Computed values

With LDA+SOC, we obtain for CsVCl₆ (C2/m) (remark: doubtful: it relaxed to a cell whose proportions differ from the given one's by over 8%) a calculated band gap of 0.56 eV.
With PBEsol, we obtain for Bi₂RuAlO₆ (R-3m) a formation energy of -1.48 eV per atom.
Calculations on Pt₃Cu₂Al (Cmmm) with vdW-DF-cx yield a density of states within about 0.4 eV of the Fermi level of 0.367 states/eV per atom.
With PBEsol, we obtain for YSe₂ (yttrium diselenide) (P4/nmm) a calculated band gap of 0.00 eV.
With HSE06, we obtain for ZrNbSi₂P₂ (P4mm) (remark: doubtful: it includes the strain energy of another functional's geometry) a formation energy of -0.83 eV per atom.
Calculations on MgAgGaSe3 (Cm) with mBEEF yield a volume of 25.7 Å³ per atom.
Calculations on V₅CoPb₂ (P-4m2) with r2SCAN yield a volume of 15.2 Å³ per atom.
Calculations on C₃H₅NTe₂ (P-1) with r²SCAN+D3(BJ) yield an electron effective mass of 1.14 electron masses.